* TiSiO4 (Cmmm): r2SCANh theoretical band gap 2.33 eV
* SiO2 (C2): DFT (LDA) theoretical band gap 6.73 eV [lab value: SiO2 (amorphous): band gap = 8.8 eV (photoconductivity threshold taken as the gap)]
* Mg4Zn3O7 (R-3m), R-3m chemical order, 29% hetero-pairs: DFT-PBEsol theoretical band gap 2.35 eV
* Sr2PbSnO6 (I4/m): mBJ theoretical band gap 1.57 eV
* wurtzite AlP: HSEsol theoretical band gap 2.59 eV [lab value: AlP (F-43m): band gap = 2.5 eV (300 K)]
* TiSn2HfO8 (P-1): DFT-HSE06 theoretical band gap 3.76 eV
* Mg2SnGeO6 (R3): HSE06@PBE theoretical band gap 3.82 eV
* RbH (Fm-3m), in the KH lattice: HSE06@PBE theoretical band gap 3.68 eV